non-crystalline In–Ga–Zn oxide with [In]:[Ga]:[Zn] = 3:2:1, O atom (bonded to 2 In and 1 Ga; 3.13 Å from the defect) at an O vacancy (charge +2; the missing O was bonded to 1 In and 2 Ga; nearest metals Ga at 1.7 Å, In at 2.3 Å, Ga at 2.9 Å, Ga at 3.0 Å and In at 3.5 Å)
functional: r2SCAN
remark: not checked against measurements; a learned potential made the glass; without the cell's charged background, about 0.2 eV higher per unit of positive charge; with the core hole its sign may differ
initial-state O 1s binding-energy shift (relative to its element's mean in the defect-free film): 0.03 eV
initial-state O 1s binding-energy shift (relative to the same atom without the defect): -0.03 eV

m-hafnium(IV) oxide, Rh$_{\mathrm{Hf}}$ defect, charge +2, spin 3/2, about C1 symmetry, nucleus: O with 1 Rh at 1.90 Å and 2 Hf at 2.13 Å, 1.9 Å from the atom with the most spin
functional: HSE06
remark: a lower, rearranged state exists
net p spin on the atom (in its PAW sphere): 0.093 electrons

2H-MoSe2 (P63/mmc), vanadium (V, which isn't a vacancy) on Mo's site
functional: HSE06
remark: not converged with the cell's size; this method missed its lab check on levels
zero phonon line (electron capture at charge 0): 1.16 eV
relaxation energy (electron capture at charge 0): 0.01 eV
emission peak if radiative (electron capture at charge 0): 1.15 eV
emission width at 300 K (electron capture at charge 0): 0.05 eV

rutile germanium(IV) oxide (P4$_{2}$/mnm), Hg$_{\mathrm{Ge}}$ defect, charge 0, spin 1, about D2h symmetry, nucleus: O with 2 Ge at 1.84 to 1.87 Å and 1 Hg at 2.08 Å, 2.08 Å from the atom with the most spin, mean of 4 alike
functional: HSE06
principal ¹⁷O hyperfine value (smallest in size): -11.4 MHz
principal ¹⁷O hyperfine value (middle in size): -11.8 MHz
principal ¹⁷O hyperfine value (largest in size): -72.6 MHz
core-polarization part of the isotropic ¹⁷O hyperfine coupling: 16.8 MHz

the reaction CH3CH2OH* → CH3CHOH* + H* on Ru(0001) precovered with 9.8 CO per nm², 1.02 nm² cell
functional: harmonic transition-state theory on optB88-vdW//rev-vdW-DF2
remark: the same calculation in rev-vdW-DF2 missed its lab check on clean surfaces' barriers; includes a transfer of charge that depends on the cell, and is probably overstated; the barrier may be too high, as the path starts above the reactants' lowest state
log10 of the backward rate constant in s⁻¹ (300 °C, per site at unit coverages): 1.1

clean adatom-covered Ge(111)-(2×2) surface, reaction SiHCl3(g) → SiCl3* + H* (dissociative adsorption; SiCl3 goes to the Ge rest atom and H to the Ge adatom) at an adatom and the nearest rest atom (bare Ge and bare Ge), lateral cell area of 1.66 nm²
functional: r2SCAN+rVV10
remark: this method missed its lab check on barriers
activation barrier (from the adsorbed state): 0.57 eV
transition-state energy (relative to the separated reactants): 0.16 eV
reverse barrier: 0.48 eV
overall barrier (largest rise from any state to a later one): 0.57 eV

monoclinic zirconium(IV) oxide (P2$_{1}$/c), F$_{\mathrm{O}}$-Mg$_{\mathrm{Zr}}$ complex, charge 0, spin 1/2, on the O site with 3 Zr at a mean 2.09 Å, about C1 symmetry, nucleus: O with 3 Zr at 2.05 to 2.21 Å, 2.66 Å from the atom with the most spin
functional: HSE06
remark: this charge is never the stable one
principal ¹⁷O hyperfine value (smallest in size): -2.58 MHz
principal ¹⁷O hyperfine value (middle in size): -3.00 MHz
principal ¹⁷O hyperfine value (largest in size): -33.5 MHz
core-polarization part of the isotropic ¹⁷O hyperfine coupling: 8.57 MHz

the aqueous cleavage of the Si-Si bond of Si(OH)3-SiH2SiH3 (a cluster model of silicon) by HF2⁻, 3 further explicit waters, etchant at 1 mol/L, associative path
functional: ωB97M-V/C-PCM//B3LYP-D4
remark: this method missed its lab check
Gibbs energy barrier at 25 °C (largest rise from the reactants or any minimum reached first): 47.5 kJ/mol
log10 of the Eyring rate per bond in s⁻¹ (25 °C, 1 mol/L of etchant): 4.5